Relaxed structures from a DFT study of Zn on Al's site next to a vacancy of Al in AlN (P63mc)

They can include metastable forms and reference structures, such as a clean host or a free molecule. Learned potentials proposed many of the starting structures, and made any amorphous part.

A periodic cell (Al78N80Zn, charge -2, net moment 2 μB), relaxed in HSE06:
159
Lattice="-12.4285 0 0 6.2142 -5.3817 9.9579 -1.5536 13.4542 0" pbc="T T T"
Al -12.426 7.159 0.001
Al -10.887 9.817 0.034
Al -1.548 9.808 0.048
Al -9.301 12.599 0.031
Al -6.215 12.565 0.002
Al -3.135 12.601 0.043
N -7.764 -0.895 1.913
N -4.666 -0.895 1.902
N -1.573 -0.884 1.933
N -9.312 1.798 1.903
N -6.215 1.792 1.895
N -3.112 1.799 1.902
N -0.008 1.801 1.909
N -10.874 4.483 1.895
N -7.76 4.489 1.895
N -4.661 4.483 1.889
N -1.558 4.487 1.901
N -9.317 7.171 1.895
N -6.212 7.178 1.888
N -3.111 7.168 1.894
N 0.003 7.169 1.901
N -10.873 9.849 1.913
N -1.553 9.831 1.935
N -7.769 9.869 1.891
N -4.658 9.87 1.896
N -10.877 -0.926 2.126
Al -10.875 0.86 2.448
Al -7.778 0.9 2.495
Al -4.663 0.899 2.489
Al -1.547 0.905 2.498
Al -9.32 3.582 2.48
Al -6.215 3.585 2.482
Al -3.108 3.59 2.486
Al 0.002 3.582 2.484
Al -10.871 6.271 2.487
Al -7.763 6.278 2.493
Al -4.663 6.275 2.481
Al -1.554 6.277 2.488
Al -9.317 8.966 2.492
Al -6.213 8.975 2.479
Al -3.113 8.962 2.496
Al 0.004 8.962 2.514
Al -10.896 11.663 2.498
Al -7.771 11.661 2.495
Al -4.665 11.663 2.499
Al -1.542 11.66 2.48
N -9.286 -1.816 4.418
N -6.208 -1.792 4.389
N -3.117 -1.793 4.392
N -0.037 -1.818 4.414
N -7.765 0.898 4.397
N -4.66 0.896 4.391
N -1.556 0.902 4.401
N 1.553 0.928 4.397
N -9.322 3.594 4.376
N -6.207 3.581 4.371
N -3.105 3.588 4.386
N -0.003 3.598 4.391
N -7.762 6.28 4.381
N -4.655 6.271 4.37
N -1.551 6.279 4.385
N 1.552 6.275 4.378
N -9.315 8.968 4.375
N -6.214 8.98 4.362
N -3.115 8.959 4.388
N 0.005 8.963 4.409
Al 1.551 -0.9 4.886
Al -7.761 -0.901 4.989
Al -4.662 -0.901 4.988
Al -1.56 -0.901 4.982
Al -9.326 1.8 4.976
Al -6.214 1.796 4.984
Al -3.108 1.794 4.98
Al 0.006 1.8 4.973
Al -7.765 4.482 4.988
Al -4.666 4.482 4.968
Al -1.553 4.487 4.979
Al 1.561 4.487 4.978
Al -9.319 7.177 4.993
Al -6.209 7.189 4.981
Al -3.108 7.172 4.973
Al 0.007 7.169 4.989
Al -7.766 9.862 4.982
Al -4.666 9.865 4.985
Al -1.561 9.859 4.986
Al 1.568 9.86 4.996
N 1.548 -0.895 6.842
N -7.76 4.371 6.838
N -9.414 7.236 6.841
N -6.107 7.25 6.826
N -6.223 -3.584 6.862
N -3.084 -3.568 6.862
N 0.002 -3.595 6.886
N 3.1 -3.576 6.892
N -7.76 -0.893 6.887
N -4.657 -0.903 6.887
N -1.557 -0.887 6.882
N -6.199 1.777 6.883
N -3.108 1.795 6.881
N -0.004 1.803 6.879
N 3.102 1.782 6.88
N -4.66 4.477 6.861
N -1.557 4.485 6.882
N 1.556 4.487 6.881
N -3.085 7.176 6.862
N -0.012 7.169 6.885
Al 0.004 -1.791 7.442
Al 3.099 -1.783 7.446
Al 1.55 0.888 7.441
Al -4.666 6.296 7.414
Al -6.212 -1.81 7.483
Al -3.102 -1.801 7.483
Al -7.766 0.899 7.464
Al -4.657 0.886 7.472
Al -1.552 0.901 7.463
Al -6.221 3.584 7.462
Al -3.115 3.591 7.466
Al 0.005 3.595 7.466
Al 3.123 3.587 7.463
Zn -7.721 6.309 7.486
Al -1.556 6.283 7.471
Al 1.566 6.293 7.469
Al -6.204 8.975 7.52
Al -3.115 8.97 7.465
Al 0.004 8.967 7.468
Al 3.109 8.968 7.471
N -4.656 -4.313 9.321
N -4.442 6.146 9.286
N -1.547 -4.474 9.366
N 1.553 -4.478 9.373
N 4.652 -4.466 9.378
N -6.236 -1.767 9.378
N -3.08 -1.764 9.377
N 0.005 -1.788 9.355
N 3.099 -1.782 9.359
N -4.656 0.891 9.372
N -1.544 0.907 9.364
N 1.547 0.895 9.354
N 4.655 0.902 9.369
N -6.211 3.567 9.374
N -3.104 3.575 9.368
N 0.002 3.598 9.368
N 3.099 3.57 9.372
N 4.454 6.15 9.426
N -1.551 6.286 9.373
N 1.541 6.289 9.376
Al -3.138 -3.596 9.95
Al -0.003 -3.579 9.949
Al 1.551 -0.895 9.945
Al 0.004 1.802 9.947
Al 3.098 1.786 9.949
Al -6.181 -3.602 9.951
Al 3.109 -3.575 9.953
Al -4.659 -0.916 9.951
Al -1.544 -0.889 9.952
Al 4.654 -0.893 9.954
Al -3.102 1.782 9.957
Al -1.557 4.491 9.954
Al 1.564 4.497 9.954

A periodic cell (Al78N80Zn, charge -1, net moment 3 μB), relaxed in HSE06:
159
Lattice="-12.4285 0 0 6.2142 -5.3817 9.9579 -1.5536 13.4542 0" pbc="T T T"
Al -12.42 1.808 0.014
Al -9.321 1.804 0.004
Al -3.111 1.804 0.003
Al -1.557 4.492 -0.001
Al -9.315 7.165 0.001
Al -10.864 9.861 0.006
Al -4.656 9.865 0.005
Al -9.318 12.549 0.005
Al -6.221 12.56 0.007
Al -3.149 12.577 0.005
N -7.763 -0.895 1.91
N -4.662 -0.894 1.907
N -1.565 -0.89 1.913
N -9.316 1.799 1.908
N -6.214 1.793 1.899
N -3.108 1.796 1.904
N -0.001 1.8 1.915
N -10.873 4.481 1.898
N -7.763 4.485 1.896
N -4.66 4.479 1.893
N -1.555 4.485 1.901
N -9.317 7.17 1.902
N -6.211 7.175 1.896
N -3.106 7.169 1.896
N 0.002 7.171 1.901
N -10.87 9.861 1.909
N -7.766 9.87 1.895
N -4.659 9.868 1.902
N -1.553 9.85 1.907
N -10.872 -0.895 2.044
Al -10.871 0.895 2.503
Al -7.771 0.897 2.495
Al -4.663 0.9 2.494
Al -1.55 0.9 2.496
Al -9.317 3.589 2.493
Al -6.215 3.586 2.491
Al -3.107 3.588 2.491
Al 0.001 3.59 2.494
Al -10.875 6.273 2.482
Al -7.763 6.274 2.484
Al -4.657 6.272 2.478
Al -1.552 6.278 2.488
Al -9.319 8.97 2.482
Al -6.214 8.974 2.478
Al -3.106 8.965 2.486
Al 0.005 8.969 2.49
Al -10.877 11.662 2.501
Al -7.77 11.663 2.492
Al -4.663 11.662 2.494
Al -1.55 11.658 2.487
N -9.305 -1.802 4.411
N -6.211 -1.79 4.392
N -3.111 -1.791 4.391
N -0.014 -1.806 4.403
N -7.766 0.904 4.398
N -4.661 0.901 4.393
N -1.553 0.898 4.396
N 1.556 0.916 4.412
N -9.321 3.598 4.386
N -6.212 3.592 4.381
N -3.104 3.587 4.389
N -0.002 3.593 4.395
N -7.761 6.281 4.382
N -4.654 6.271 4.368
N -1.55 6.277 4.387
N 1.554 6.273 4.377
N -9.314 8.97 4.377
N -6.215 8.977 4.37
N -3.109 8.964 4.385
N 0.005 8.966 4.395
Al -9.31 7.168 4.946
Al -6.212 7.174 4.937
Al -7.764 -0.892 4.985
Al -4.66 -0.894 4.982
Al -1.554 -0.9 4.98
Al 1.554 -0.897 4.95
Al -9.318 1.808 4.992
Al -6.215 1.805 4.99
Al -3.107 1.794 4.982
Al 0.001 1.798 4.984
Al -7.766 4.499 5.017
Al -4.662 4.482 4.976
Al -1.554 4.486 4.982
Al 1.558 4.484 4.981
Al -3.108 7.171 4.973
Al 0.006 7.171 4.978
Al -7.766 9.868 4.972
Al -4.66 9.865 4.973
Al -1.555 9.86 4.98
Al 1.563 9.862 4.983
N -5.997 7.301 6.8
N 2.925 7.281 6.813
N -6.217 -3.571 6.868
N -3.092 -3.573 6.866
N 0.003 -3.596 6.882
N 3.108 -3.582 6.885
N -7.765 -0.888 6.885
N -4.655 -0.898 6.883
N -1.55 -0.895 6.88
N 1.55 -0.901 6.868
N -6.2 1.787 6.887
N -3.102 1.788 6.881
N -0.005 1.793 6.885
N 3.097 1.786 6.889
N -7.769 4.358 6.856
N -4.65 4.469 6.868
N -1.554 4.481 6.884
N 1.544 4.475 6.882
N -3.09 7.174 6.865
N -0.004 7.17 6.878
Al -6.214 -1.781 7.475
Al -3.099 -1.789 7.474
Al 0.003 -1.8 7.459
Al 3.105 -1.783 7.46
Al -7.766 0.911 7.468
Al -4.657 0.896 7.473
Al -1.552 0.894 7.47
Al 1.551 0.891 7.461
Al -6.217 3.604 7.478
Al -3.107 3.579 7.475
Al -0.003 3.582 7.473
Al 3.113 3.599 7.479
Al -4.618 6.24 7.501
Al 1.53 6.246 7.492
Al -1.553 6.276 7.475
Al -6.215 9.029 7.504
Al -3.109 8.963 7.469
Al 0.005 8.964 7.469
Al 3.124 9.01 7.496
N -4.66 -4.35 9.344
N -4.548 6.21 9.342
N -1.552 -4.486 9.369
N 1.556 -4.483 9.371
N 4.658 -4.467 9.381
N -6.225 -1.774 9.373
N -3.091 -1.776 9.37
N 0.002 -1.799 9.363
N 3.105 -1.789 9.365
N -4.654 0.891 9.373
N -1.546 0.895 9.369
N 1.547 0.887 9.366
N 4.66 0.9 9.371
N -6.2 3.572 9.378
N -3.094 3.564 9.373
N 0.002 3.587 9.373
N 3.088 3.562 9.377
N -1.537 6.28 9.372
N 1.531 6.278 9.377
N 4.573 6.229 9.557
Al 4.657 4.436 9.945
Zn -6.187 7.189 9.949
Al -0.004 -3.591 9.956
Al -4.657 -0.903 9.956
Al -1.545 -0.896 9.956
Al 1.55 -0.902 9.952
Al -6.208 1.788 9.957
Al 0.002 1.794 9.954
Al 3.1 1.782 9.953
Al -1.555 4.486 9.953

A periodic cell (Al78N80Zn, charge -3, net moment 1 μB), relaxed in HSE06:
159
Lattice="-12.4285 0 0 6.2142 -5.3817 9.9579 -1.5536 13.4542 0" pbc="T T T"
Al -10.869 4.48 -0.001
Al -7.758 4.493 0.002
Al -9.311 7.167 0.005
Al -6.215 7.178 0
N -7.762 -0.893 1.907
N -4.664 -0.892 1.904
N -1.569 -0.888 1.902
N -9.313 1.803 1.902
N -6.215 1.796 1.894
N -3.111 1.802 1.899
N -0.001 1.804 1.906
N -10.872 4.484 1.896
N -7.761 4.491 1.894
N -4.662 4.482 1.889
N -1.555 4.488 1.899
N -9.313 7.169 1.897
N -6.214 7.175 1.891
N -3.11 7.166 1.894
N 0.006 7.167 1.901
N -1.553 9.841 1.905
N -10.868 9.858 1.906
N -7.767 9.867 1.894
N -4.661 9.865 1.897
N -10.87 -0.894 2.042
Al -10.87 0.895 2.492
Al -7.771 0.899 2.492
Al -4.664 0.901 2.489
Al -1.55 0.9 2.481
Al -9.314 3.593 2.497
Al -6.217 3.591 2.497
Al -3.109 3.593 2.49
Al 0.004 3.592 2.491
Al -10.865 6.277 2.501
Al -7.763 6.28 2.523
Al -4.666 6.276 2.494
Al -1.552 6.282 2.493
Al -9.317 8.964 2.498
Al -6.216 8.968 2.492
Al -3.11 8.962 2.488
Al 0.008 8.967 2.493
Al -10.878 11.659 2.495
Al -7.77 11.66 2.491
Al -4.662 11.659 2.486
Al -1.551 11.658 2.468
N -9.304 -1.802 4.407
N -6.211 -1.786 4.389
N -3.11 -1.793 4.384
N -0.016 -1.808 4.394
N -7.766 0.905 4.396
N -4.66 0.9 4.388
N -1.553 0.899 4.387
N 1.555 0.917 4.404
N -9.325 3.596 4.379
N -6.205 3.588 4.374
N -3.102 3.588 4.385
N -0.002 3.595 4.39
N -7.761 6.28 4.396
N -4.654 6.267 4.367
N -1.551 6.28 4.386
N 1.556 6.273 4.381
N -9.312 8.972 4.379
N -6.218 8.981 4.367
N -3.112 8.962 4.386
N 0.006 8.965 4.397
Al 1.553 -0.899 4.942
Al -7.764 -0.893 4.986
Al -4.659 -0.897 4.98
Al -1.556 -0.901 4.973
Al -9.318 1.815 4.997
Al -6.215 1.811 4.996
Al -3.107 1.797 4.978
Al 0.002 1.801 4.978
Al -4.668 4.49 4.984
Al -1.554 4.491 4.984
Al 1.564 4.492 4.988
Al -3.12 7.167 4.995
Al 0.015 7.168 4.997
Al -7.766 9.86 4.984
Al -4.67 9.856 4.991
Al -1.557 9.856 4.981
Al 1.571 9.855 4.999
Al -7.763 4.502 5.063
Al -9.301 7.17 5.065
Al -6.216 7.176 5.055
N -6.016 7.294 6.832
N -6.218 -3.564 6.87
N 0.002 -3.595 6.881
N -3.076 -3.539 6.873
N 3.094 -3.548 6.893
N -7.764 -0.883 6.885
N -4.65 -0.898 6.881
N -1.546 -0.883 6.874
N 1.54 -0.897 6.862
N -6.182 1.761 6.888
N -3.099 1.789 6.876
N -0.007 1.798 6.878
N 3.08 1.761 6.889
N -7.766 4.276 6.853
N -4.647 4.468 6.869
N -1.553 4.475 6.883
N 1.544 4.477 6.884
N -3.064 7.166 6.875
N -0.027 7.164 6.888
N 2.942 7.278 6.858
Al -6.212 -1.795 7.469
Al -3.095 -1.786 7.472
Al -0.001 -1.803 7.452
Al 3.102 -1.776 7.456
Al -7.764 0.918 7.462
Al -4.649 0.889 7.471
Al -1.55 0.901 7.465
Al 1.542 0.888 7.458
Al -6.228 3.6 7.461
Al -3.114 3.589 7.471
Al 0.005 3.593 7.469
Al 3.129 3.595 7.461
Al -4.677 6.292 7.469
Al -1.553 6.275 7.478
Al 1.578 6.294 7.461
Al -6.206 8.956 7.467
Al -3.121 8.954 7.457
Al 0.013 8.959 7.459
Al 3.113 8.952 7.46
N -4.657 -4.339 9.336
N -4.542 6.207 9.337
N -1.551 -4.485 9.368
N 1.554 -4.48 9.371
N 4.654 -4.453 9.38
N -6.224 -1.765 9.372
N -3.087 -1.766 9.372
N 0 -1.796 9.359
N 3.102 -1.777 9.366
N -4.648 0.89 9.372
N -1.544 0.897 9.362
N 1.541 0.887 9.364
N 4.66 0.904 9.37
N -6.193 3.564 9.378
N -3.091 3.561 9.371
N -0.001 3.585 9.37
N 3.083 3.556 9.375
N -1.538 6.275 9.38
N 1.522 6.276 9.377
N 4.573 6.224 9.612
Al -3.11 -3.575 9.949
Al -0.005 -3.592 9.949
Al 3.106 -3.574 9.948
Al 4.658 4.424 9.929
Zn -6.183 7.196 9.91
Al 3.06 7.202 9.925
Al -6.205 -3.575 9.95
Al 1.547 -0.899 9.953
Al 4.658 -0.885 9.954
Al -6.203 1.788 9.956
Al 3.096 1.783 9.95
Al -4.649 4.483 9.953
Al -1.555 4.484 9.955
Al 1.558 4.488 9.952
Al -3.107 7.164 9.952
Al -0.005 7.176 9.956
